Calculated properties

anatase TiO2/SiO2 (100) superlattice, 1 and 1 cation planes in turn, stress-free, space group P21/m, the ideal anatase cell's axes; PBEsol on r2SCAN+rVV10 geometries (remark: not checked against measurements); average Born effective charge of Si along the a axis: 3.91 e; site-averaged b-axis Born effective charge of silicon: 3.86 e; mean Z*_cc(Si): 4.46 e; average Born effective charge of Ti along the a axis: 5.36 e; site-averaged b-axis Born effective charge of titanium: 5.86 e; mean Z*_cc(Ti): 3.93 e